DFT results

formula, space group, functional, imaginary dielectric function ε2 (interband only) at 3 eV, imaginary dielectric function ε2 (interband only) at 5 eV
TaTiN2, "P4/mmm, no. 123", DFT-r2SCAN, 2.3, 4.8